Calculated properties

r²SCAN run on substitutional hafnium on an zirconium site in a-Ru₅₀Zr₅₀, averaged over sites (remark: a learned potential made the glass) finished: Bader charge of Hf = 1.44 e, volume enclosed by the zero-flux surfaces around Hf = 14.6 Å^3, magnetic moment of Hf = 0 Bohr magnetons, nearest-neighbor distance of Hf = 2.55 Å
r2SCAN on r2SCAN+rVV10 geometries run on Si0.5Ge0.5(100), with OH on each dimer's Si and H on its Ge, on alternate sides of the row, Hf atom (in C8H25HfN4; bonded to 4 N, and to O of the surface) of reacted Hf(NMe2)4 (turned into C8H25HfN4 (with H from the slab, on O)), coverage 0.82 per nm² (remark: one random arrangement of the alloy; other products may be lower) finished: ground-state Bader charge of Hf = 2.43 e, Bader charge on Hf in the core-hole state, including the charge of the hole = 2.45 e, change in adsorbate Bader electron population from the ground state to the core-hole state (overestimates electron transfer) = 0.23